formula  space group  functional  reflectance (λ = 450 nm) [%]  reflectance (λ = 550 nm) [%]  reflectance (λ = 633 nm) [%]  reflectance (λ = 650 nm) [%]
Hf4AuInN2  P-6m2  r²SCAN  47  52  59  60
Ti2MnIr2AuAl2  P-4m2  r²SCAN  53  54  49  48
ScHfNi2  Fm-3m  r²SCAN  41  39  35  35
Pt7CuBi2Sb2  I4/mmm  r²SCAN  58  63  67  67
inverse perovskite PbYb$_{3}$O  -  r²SCAN  42  40  40  41
Y3Pd2Ga7  Cmmm  r²SCAN  52  62  63  64
Ba3Zn3Bi  P63/m  r²SCAN  50  44  44  45
Ni$_{2}$HfLa  P4/mmm  r²SCAN  48  49  52  51
SnGa$_{5}$Zn  P4/mmm  r²SCAN  86  87  89  89
Sn$_{3}$Lu$_{5}$O  P6$_{3}$/mcm  r²SCAN  47  46  44  43
Hf$_{3}$GeCN  P$\bar{3}$m1  r²SCAN  53  59  58  58
Sn$_{4}$AuPt$_{3}$Sr$_{2}$  P$\bar{4}$m2  r²SCAN  54  65  65  65
Ga$_{2}$Sr$_{4}$Si$_{5}$  P2/m  r²SCAN  46  48  43  42
PtCoFe$_{6}$  R$\bar{3}$m  r²SCAN  56  57  58  58
CuYSb$_{2}$  P4/nmm  r²SCAN  48  48  50  50
In$_{4}$AuMg$_{5}$  P4/mmm  r²SCAN  79  83  85  85